* Si(111), with one OH on each top Si atom, ordered monolayer of the aminosilane C8H21NSi (O-H* + R-SiMe2(NMe2) → O-SiMe2R* + HNMe2, R = butyl), 2.61 molecules per nm², 1 per cell: r2SCAN+rVV10 on rev-vdW-DF2 geometries (remark: not checked against measurements) energy of reaction per attached molecule starting from the unfunctionalised substrate and the gas (negative if downhill) -1.07 eV
* bare rutile TiO2(110), ordered monolayer of the phosphonic acid C12H24F3O3P (R-PO(OH)2 → RPO3H* + H*, R = 12,12,12-trifluorododecyl, H* on a surface anion), 2.61 molecules per nm², 1 per cell: r2SCAN+rVV10 on rev-vdW-DF2 geometries (remark: not checked against measurements; sensitive to the slab's thickness) energy of reaction per attached molecule starting from the unfunctionalised substrate and the gas (negative if downhill) -3.87 eV
* bare hexagonal La2O3(0001), ordered monolayer of the phosphonic acid C10H6F17O3P (R-PO(OH)2 → RPO3H* + H*, R = 1H,1H,2H,2H-perfluorodecyl, H* on a surface anion), 2.99 molecules per nm², 2 per cell: rev-vdW-DF2 (remark: not checked against measurements; protons moved, so the layer isn't quite the equation's product; includes a rearrangement of the surface) energy of reaction per attached molecule starting from the unfunctionalised substrate and the gas (negative if downhill) -4.23 eV, area-normalised energy of reaction between the uncoated substrate and the vapour (negative when exothermic) -12.7 eV/nm²
* pristine Al(111), ordered monolayer of the sulfonic acid C10H5F17O3S (R-SO3H → RSO3* + ½ H2, R = 1H,1H,2H,2H-perfluorodecyl), 3.63 molecules per nm², 1 per cell: r2SCAN+rVV10 on rev-vdW-DF2 geometries (remark: not checked against measurements; a thicker slab binds a little more weakly) energy of reaction per attached molecule starting from the unfunctionalised substrate and the gas (negative if downhill) -3.03 eV
* clean rutile SnO2(110), ordered monolayer of the phosphonic acid C11H23O3P (R-PO(OH)2 → RPO3H* + H*, R = undec-10-enyl, H* on a surface anion), 4.66 molecules per nm², 2 per cell: r2SCAN+rVV10 on rev-vdW-DF2 geometries (remark: not checked against measurements; sensitive to the slab's thickness; not every molecule is bonded to the surface; protons moved, so the layer isn't quite the equation's product) energy of reaction per attached molecule starting from the unfunctionalised substrate and the gas (negative if downhill) -3.67 eV
* bare RuAl(110) surface, ordered monolayer of the carboxylic acid C13H23F3O2 (R-COOH → RCOO* + ½ H2, R = 12,12,12-trifluorododecyl), 3.19 molecules per nm², 2 per cell: optB88-vdW on rev-vdW-DF2 geometries (remark: not checked against measurements; r2SCAN+rVV10's magnetism here may be an artefact) energy of reaction per attached molecule starting from the unfunctionalised substrate and the gas (negative if downhill) -2.74 eV
* bare monoclinic ZrO2(001), ordered monolayer of the carboxylic acid C13H26O2 (R-COOH → RCOO* + H*, R = dodecyl, H* on a surface anion), 2.48 molecules per nm², 2 per cell: BEEF-vdW on rev-vdW-DF2 geometries (remark: not checked against measurements; the surface may rebuild to a lower form; includes a rearrangement of the surface) energy of reaction per attached molecule starting from the unfunctionalised substrate and the gas (negative if downhill) -2.41 eV
* bare Ag(111), ordered monolayer of the phosphonic acid C11H25O3P (R-PO(OH)2 → RPO3H* + ½ H2, R = undecyl), 3.47 molecules per nm², 1 per cell: BEEF-vdW on rev-vdW-DF2 geometries (remark: not checked against measurements) energy of reaction per attached molecule starting from the unfunctionalised substrate and the gas (negative if downhill) -1.40 eV, bare-substrate work function 4.68 eV
* bare tetragonal SrTiO3(001), TiO2-ended, ordered monolayer of the amine C12H27N (R-NH2 → RNH2*, R = dodecyl), 3.3 molecules per nm², 1 per cell: optB88-vdW on rev-vdW-DF2 geometries (remark: not checked against measurements) energy of reaction per attached molecule starting from the unfunctionalised substrate and the gas (negative if downhill) -2.55 eV
* bare GaN(10-10) surface, ordered monolayer of the phosphonic acid C11H23O3P (R-PO(OH)2 → RPO3H* + H*, R = undec-10-enyl, H* on a surface anion), 3.04 molecules per nm², 1 per cell: optB88-vdW on rev-vdW-DF2 geometries (remark: not checked against measurements; protons moved, so the layer isn't quite the equation's product) energy of reaction per attached molecule starting from the unfunctionalised substrate and the gas (negative if downhill) -6.33 eV
* clean β-Ga2O3 (010) surface, ordered monolayer of the carboxylic acid C5H10O2 (R-COOH → RCOO* + H*, R = butyl, H* on a surface anion), 1.46 molecules per nm², 1 per cell: r2SCAN+rVV10 on rev-vdW-DF2 geometries (remark: not checked against measurements; the uncoated surface has a lower, rebuilt form) energy of reaction per attached molecule starting from the unfunctionalised substrate and the gas (negative if downhill) -3.78 eV
* pristine Pt(111), ordered monolayer of the carboxylic acid C13H10O2 (R-COOH → RCOO* + ½ H2, R = biphenyl-4-yl), 5 molecules per nm², 2 per cell: optB88-vdW on rev-vdW-DF2 geometries (remark: not checked against measurements) energy of reaction per attached molecule starting from the unfunctionalised substrate and the gas (negative if downhill) -1.24 eV
* pristine Ru(0001), ordered monolayer of the carboxylic acid C19H38O2 (R-COOH → RCOO* + ½ H2, R = octadecyl), 4.54 molecules per nm², 2 per cell: BEEF-vdW on rev-vdW-DF2 geometries (remark: not checked against measurements) energy of reaction per attached molecule starting from the unfunctionalised substrate and the gas (negative if downhill) -2.13 eV, bare-substrate work function 5.23 eV
* pristine Pd(111), ordered monolayer of the thiol C10H5F17S (R-SH → RS* + ½ H2, R = 1H,1H,2H,2H-perfluorodecyl), 3.81 molecules per nm², 1 per cell: BEEF-vdW on rev-vdW-DF2 geometries (remark: not checked against measurements; r2SCAN+rVV10's magnetism here may be an artefact) energy of reaction per attached molecule starting from the unfunctionalised substrate and the gas (negative if downhill) -1.90 eV, bare-substrate work function 5.48 eV
* pristine Au(111), ordered monolayer of the carboxylic acid C7H6O2 (R-COOH → RCOO* + ½ H2, R = phenyl), 3.92 molecules per nm², 2 per cell: optB88-vdW on rev-vdW-DF2 geometries (remark: not checked against measurements; without the herringbone reconstruction) energy of reaction per attached molecule starting from the unfunctionalised substrate and the gas (negative if downhill) -0.17 eV
* bare ZrN(100), ordered monolayer of the phosphonic acid C8H19O3P (R-PO(OH)2 → RPO3H* + ½ H2, R = octyl), 3.18 molecules per nm², 1 per cell: optB88-vdW on rev-vdW-DF2 geometries (remark: not checked against measurements) energy of reaction per attached molecule starting from the unfunctionalised substrate and the gas (negative if downhill) -4.93 eV
* β-Si3N4(0001) surface bearing 6.0 OH and 6.0 NH per square nanometer, ordered monolayer of the aminosilane C15H36N2Si (O-H* + R-SiMe2(NMe2) → O-SiMe2R* + HNMe2, R = 11-aminoundecyl), 2 molecules per nm², 1 per cell: rev-vdW-DF2 (remark: not checked against measurements; the uncoated surface has a lower, rebuilt form) energy of reaction per attached molecule starting from the unfunctionalised substrate and the gas (negative if downhill) -1.63 eV, area-normalised energy of reaction between the uncoated substrate and the vapour (negative when exothermic) -3.3 eV/nm²
* clean β-Mo2N (001) surface, ordered monolayer of the carboxylic acid C5H10O2 (R-COOH → RCOO* + ½ H2, R = butyl), 3.69 molecules per nm², 2 per cell: r2SCAN+rVV10 on rev-vdW-DF2 geometries (remark: not checked against measurements; r2SCAN+rVV10's magnetism here may be an artefact; the uncoated surface has a lower, rebuilt form) energy of reaction per attached molecule starting from the unfunctionalised substrate and the gas (negative if downhill) -2.93 eV
* pristine Rh(111), ordered monolayer of the thiol C12H10S (R-SH → RS* + ½ H2, R = biphenyl-4-yl), 4.02 molecules per nm², 2 per cell: BEEF-vdW on rev-vdW-DF2 geometries (remark: not checked against measurements) energy of reaction per attached molecule starting from the unfunctionalised substrate and the gas (negative if downhill) -1.89 eV, bare-substrate work function 5.36 eV
* pristine Ir(111), ordered monolayer of the carboxylic acid C12H24O2 (R-COOH → RCOO* + ½ H2, R = undecyl), 3.93 molecules per nm², 1 per cell: rev-vdW-DF2 (remark: not checked against measurements; a thicker slab probably binds a little more strongly) energy of reaction per attached molecule starting from the unfunctionalised substrate and the gas (negative if downhill) -1.62 eV, area-normalised energy of reaction between the uncoated substrate and the vapour (negative when exothermic) -6.4 eV/nm²
* bare CoSi2(111), ending in a Si-Co-Si trilayer, ordered monolayer of the carboxylic acid C7H6O2 (R-COOH → RCOO* + ½ H2, R = phenyl), 3.28 molecules per nm², 2 per cell: optB88-vdW on rev-vdW-DF2 geometries (remark: not checked against measurements) energy of reaction per attached molecule starting from the unfunctionalised substrate and the gas (negative if downhill) -1.50 eV
* bare NiAl(110) surface, ordered monolayer of the carboxylic acid C13H26O2 (R-COOH → RCOO* + ½ H2, R = dodecyl), 3.46 molecules per nm², 2 per cell: optB88-vdW on rev-vdW-DF2 geometries (remark: not checked against measurements) energy of reaction per attached molecule starting from the unfunctionalised substrate and the gas (negative if downhill) -2.96 eV
* pristine α-Al2O3(1-102), ordered monolayer of the alcohol C4H10O (R-OH → RO* + H*, R = butyl, H* on a surface anion), 4.11 molecules per nm², 1 per cell: BEEF-vdW on rev-vdW-DF2 geometries (remark: not checked against measurements) energy of reaction per attached molecule starting from the unfunctionalised substrate and the gas (negative if downhill) -1.69 eV
* bare AlN(10-10) surface, ordered monolayer of the phosphonic acid C4H11O3P (R-PO(OH)2 → RPO3H* + H*, R = butyl, H* on a surface anion), 4.32 molecules per nm², 2 per cell: optB88-vdW on rev-vdW-DF2 geometries (remark: not checked against measurements; protons moved, so the layer isn't quite the equation's product; the molecules pull a cation off the surface, and may etch it) energy of reaction per attached molecule starting from the unfunctionalised substrate and the gas (negative if downhill) -6.20 eV
* clean rutile GeO2(110), ordered monolayer of the alcohol C4H10O (R-OH → RO* + H*, R = butyl, H* on a surface anion), 2.8 molecules per nm², 1 per cell: rev-vdW-DF2 (remark: not checked against measurements; sensitive to the slab's thickness) energy of reaction per attached molecule starting from the unfunctionalised substrate and the gas (negative if downhill) -1.80 eV, area-normalised energy of reaction between the uncoated substrate and the vapour (negative when exothermic) -5.1 eV/nm²
* bare TiC(100) surface, ordered monolayer of the amine C8H19N (R-NH2 → RNH2*, R = octyl), 3.57 molecules per nm², 1 per cell: r2SCAN+rVV10 on rev-vdW-DF2 geometries (remark: not checked against measurements) energy of reaction per attached molecule starting from the unfunctionalised substrate and the gas (negative if downhill) -1.58 eV, bare-substrate work function 4.57 eV
* HfO2(001) (monoclinic), hydroxylated, 7.6 bridging OH·nm⁻², ordered monolayer of the aminosilane C22H49NSi (O-H* + R-SiMe2(NMe2) → O-SiMe2R* + HNMe2, R = octadecyl), 2.53 molecules per nm², 2 per cell: optB88-vdW on rev-vdW-DF2 geometries (remark: not checked against measurements) energy of reaction per attached molecule starting from the unfunctionalised substrate and the gas (negative if downhill) -2.75 eV
* uncoated wurtzite-phase ZnO (10-10), ordered monolayer of the thiol C6HF5S (R-SH → RS* + H*, R = pentafluorophenyl, H* on a surface anion), 3.98 molecules per nm², 2 per cell: optB88-vdW on rev-vdW-DF2 geometries (remark: not checked against measurements) energy of reaction per attached molecule starting from the unfunctionalised substrate and the gas (negative if downhill) -2.40 eV
* pristine Ta(110), ordered monolayer of the phosphonic acid C10H6F17O3P (R-PO(OH)2 → RPO3* + H2, R = 1H,1H,2H,2H-perfluorodecyl), 2.61 molecules per nm², 1 per cell: r2SCAN+rVV10 on rev-vdW-DF2 geometries (remark: not checked against measurements) energy of reaction per attached molecule starting from the unfunctionalised substrate and the gas (negative if downhill) -5.02 eV, bare-substrate work function 5.02 eV